Formula & Symmetry & System & Method & Remark & Substitutional energy [eV] \\
\hline
MgLa$_{2}$Pt$_{3}$Sn$_{4}$ & C222, orthorhombic & bismuth atom occupying a tin lattice site (site 3 of 3), 1 of 12 replaced & r2SCAN+SOC & doubtful: it includes the strain energy of another functional's geometry & 0.3 \\
Cu$_{3}$Al & Pmmn, orthorhombic & silver atom occupying a copper lattice site (site 2 of 2), 1 of 24 replaced & r²SCAN & - & 0.6 \\
TiTa$_{3}$Nb$_{2}$C$_{3}$ & P3m1, trigonal & molybdenum atom occupying a tantalum lattice site (site 1 of 3), 1 of 12 replaced & PET-OMat-S (machine-learned potential) & - & 0.5 \\
Ag$_{3}$Cu$_{3}$Al & R3m, rhombohedral & palladium atom occupying a silver lattice site (site 3 of 3), 1 of 12 replaced & HSE & - & -0.6 \\